Simulation summary

## monoclinic HfO<sub>2</sub>, Al<sub>Hf</sub>–W<sub>Hf</sub> complex, charge -2, spin 3/2, about C1 symmetry, nucleus: Hf with 7 O at 1.99 to 2.29 Å, 3.83 Å from the atom with the most spin
r²SCAN on HSE06 geometries results
local spin population from Voronoi analysis: 0.034 electrons